Calculated properties

compound & symmetry & case & method & remark & result \\
\hline
RhAl & Pm-3m & Ge migration by the vacancy mechanism, on Rh's site, paired with a vacancy of Rh & RPBE on r²SCAN geometries & the same calculation in r2SCAN missed its lab check; an upper bound & diffusion activation energy at constant vacancy concentration 2.93 eV \\
gas-phase protolysis Pt(acac)2 + H2O2 → Pt(acac)(OOH) + Hacac & - & Hacac: acetylacetone (enol), acac: acetylacetonate & transition-state theory with Eckart tunneling on ωB97M-V//ωB97X-D3(BJ) & this method missed its lab check on rates; in ωB97M-V at 300 °C it's limited by the products' separation, so only an upper bound; part of the path wasn't followed, so the barrier may be higher; a far lower saddle may exist; a second search found a slower path, over a saddle & log10 k at 100 °C (high-pressure limit, k in cm³ molecule⁻¹ s⁻¹) -25.3; log10 k at 200 °C (high-pressure limit, k in cm³ molecule⁻¹ s⁻¹) -21.4; log10 k at 300 °C (high-pressure limit, k in cm³ molecule⁻¹ s⁻¹) -18.9; log10 k at 400 °C (high-pressure limit, k in cm³ molecule⁻¹ s⁻¹) -17.4 \\
Co & Fm-3m & adsorbed atomic H on the (111) surface, unreconstructed, with the B step (close-packed, with a triangular microfacet), on the vicinal (332) surface with terraces 11.3 Å wide, one H per 7.3 Å of step, with H at the step, bonded to 2 Co of the step's edge and 1 Co of the step's foot & PBEsol & - & height h above the ideal (unrelaxed) step edge -0.24 angstrom; lateral position relative to the bulk-terminated step edge (lower-terrace side positive) 1.09 angstrom; shortest H-Co interatomic distance 1.72 angstrom \\
zincblende GaP & - & N–vacancy defect pair (N$_{\mathrm{P}}$–v$_{\mathrm{P}}$), charge +3, atom: N with 4 Ga at 1.95 to 2.11 Å, part of the defect & PBEsol ΔSCF on r²SCAN geometries & such values missed their lab check; one k-point can split like atoms by about 0.3 eV & N 1s core-level shift with respect to N_P in the 0 charge state 0.86 eV \\